Computed values

Hf3SnO8 in P2, no. 3 by r2SCAN meta-GGA → Wulff shape flatness 1.101, proportion of the equilibrium particle surface occupied by the dominant facet type 30 %, degree of sphericity of the equilibrium crystal habit 0.93
CdZn4Se4S in Imm2 by r2SCAN+rVV10 → Wulff shape flatness 1.03
Cu2CdSiSe4 in Pmn21, no. 31 by r2SCAN+rVV10 → Wulff shape flatness 1.45, proportion of the equilibrium particle surface occupied by the dominant facet type 42 %, mean specific surface energy of the Wulff polyhedron 0.447 J/m², formation energy of a 5 nm nanoparticle -0.372 eV per atom
Ag2SiSe2S in Cmc21, no. 36 by r2SCAN+rVV10 → Wulff shape flatness 1.633, proportion of the equilibrium particle surface occupied by the dominant facet type 42 %, mean specific surface energy of the Wulff polyhedron 0.35 J/m²
wurtzite-derived ZnTiN2 by r2SCAN meta-GGA → Wulff shape flatness 1.018, mean specific surface energy of the Wulff polyhedron 1.89 J/m²
GaAl3N4 in Pm by r2SCAN meta-GGA → Wulff shape flatness 1.03, proportion of the equilibrium particle surface occupied by the dominant facet type 24 %
wurtzite ZnSe in P63mc by r2SCAN+rVV10 → Wulff shape flatness 1, mean specific surface energy of the Wulff polyhedron 0.60 J/m² [expt.: ZnSe (F-43m): surface energy 0.6 J/m² ((110) face, fracture energy, fracture experiments)]
Sr2Al2SiO7 in P21, no. 4 by r2SCAN meta-GGA → Wulff shape flatness 1.15, mean specific surface energy of the Wulff polyhedron 1.37 J/m²
AlCr2O6 in P321, no. 150 by r2SCAN meta-GGA (remark: with most of the surface rearranged) → Wulff shape flatness 1
Cd3Te2S in Imm2 by r2SCAN+rVV10 → Wulff shape flatness 1.09
ordered HgTe0.2S0.8 in P3m1, no. 156 by r2SCAN+rVV10 (remark: with most of the surface rearranged) → Wulff shape flatness 1, mean specific surface energy of the Wulff polyhedron 0.277 J/m²
Ti8W2Os in C2/m, no. 12 by r2SCAN meta-GGA → Wulff shape flatness 1.01, proportion of the equilibrium particle surface occupied by the dominant facet type 16.8 %, mean specific surface energy of the Wulff polyhedron 2.25 J/m², formation energy of a 5 nm nanoparticle 0.144 eV per atom
BiMn2O5 in Pbam by r2SCAN meta-GGA → Wulff shape flatness 1.09, degree of sphericity of the equilibrium crystal habit 0.89
MnNi6As in P4/mmm, no. 123 by r2SCAN meta-GGA → Wulff shape flatness 1.18, equilibrium crystal shape (ECS) elongation 1, degree of sphericity of the equilibrium crystal habit 0.93, formation energy of a 5 nm nanoparticle -0.006 eV per atom
BaY2NiO5 in Immm, no. 71 by r2SCAN meta-GGA → Wulff shape flatness 1.02, mean specific surface energy of the Wulff polyhedron 1.15 J/m², formation energy of a 5 nm nanoparticle -2.929 eV per atom
CaZn7O8 in P3m1 by r2SCAN+rVV10 → Wulff shape flatness 1, mean specific surface energy of the Wulff polyhedron 1.25 J/m²
Ti5CoSb2 in I4/mcm by r2SCAN meta-GGA (remark: with most of the surface rearranged) → Wulff shape flatness 1, mean specific surface energy of the Wulff polyhedron 1.387 J/m², formation energy of a 5 nm nanoparticle -0.281 eV per atom
Bi2GeO5 in Cmc21 by r2SCAN meta-GGA → Wulff shape flatness 1, mean specific surface energy of the Wulff polyhedron 0.777 J/m²
SrCa2BN3 in P4/mmm, no. 123 by r2SCAN meta-GGA → Wulff shape flatness 1, proportion of the equilibrium particle surface occupied by the dominant facet type 71 %, mean specific surface energy of the Wulff polyhedron 0.76 J/m², formation energy of a 5 nm nanoparticle -1.061 eV per atom
ordered Ba1.5Sr0.5ZnWO6 in R3m, no. 160 by r2SCAN+rVV10 → Wulff shape flatness 1
Ga2TeSe2 in I41md, no. 109 by r2SCAN+rVV10 (remark: with most of the surface rearranged) → Wulff shape flatness 1, mean specific surface energy of the Wulff polyhedron 0.59 J/m²
Cs2KSb2Br9 in P-3m1, no. 164 by r2SCAN+rVV10 → Wulff shape flatness 1
ordered Hg0.25Zn0.75Te in Pmn21, no. 31 by r2SCAN+rVV10 → Wulff shape flatness 1.034, proportion of the equilibrium particle surface occupied by the dominant facet type 20 %, mean specific surface energy of the Wulff polyhedron 0.39 J/m², formation energy of a 5 nm nanoparticle -0.337 eV per atom
Sc5Mo2 in C2/m by r2SCAN meta-GGA (remark: with most of the surface rearranged) → Wulff shape flatness 1.05, degree of sphericity of the equilibrium crystal habit 0.94
Mg2VN3 in Cmc21, no. 36 by r2SCAN meta-GGA → Wulff shape flatness 1.21, proportion of the equilibrium particle surface occupied by the dominant facet type 35 %, mean specific surface energy of the Wulff polyhedron 1.693 J/m², formation energy of a 5 nm nanoparticle -0.989 eV per atom
Ba4SnS5 in I4 by r2SCAN+rVV10 → Wulff shape flatness 1, mean specific surface energy of the Wulff polyhedron 0.439 J/m², formation energy of a 5 nm nanoparticle -1.919 eV per atom
ZnInAsTe in R3m, no. 160 by r2SCAN+rVV10 → Wulff shape flatness 1, mean specific surface energy of the Wulff polyhedron 0.577 J/m², degree of sphericity of the equilibrium crystal habit 0.91
Rb2Pb2Te3 in I213, no. 199 by r2SCAN+rVV10 (remark: with most of the surface rearranged) → Wulff shape flatness 1, equilibrium crystal shape (ECS) elongation 1, degree of sphericity of the equilibrium crystal habit 0.971, formation energy of a 5 nm nanoparticle -0.691 eV per atom
Mg3BN3 in P4/mmm, no. 123 by r2SCAN meta-GGA → Wulff shape flatness 1, proportion of the equilibrium particle surface occupied by the dominant facet type 58 %, mean specific surface energy of the Wulff polyhedron 1.12 J/m², formation energy of a 5 nm nanoparticle -0.877 eV per atom, degree of sphericity of the equilibrium crystal habit 0.806
ordered In0.5Ga0.5N in Pmc21, no. 26 by r2SCAN meta-GGA → Wulff shape flatness 1.12, mean specific surface energy of the Wulff polyhedron 1.74 J/m², formation energy of a 5 nm nanoparticle -0.153 eV per atom
ordered CdTe0.25S0.75 in Pmn21, no. 31 by r2SCAN+rVV10 → Wulff shape flatness 1.037, proportion of the equilibrium particle surface occupied by the dominant facet type 24 %, mean specific surface energy of the Wulff polyhedron 0.53 J/m², formation energy of a 5 nm nanoparticle -0.586 eV per atom
SrBi4Ti4O15 in Cmc21 by r2SCAN meta-GGA (remark: with most of the surface rearranged) → Wulff shape flatness 1.11, mean specific surface energy of the Wulff polyhedron 0.90 J/m²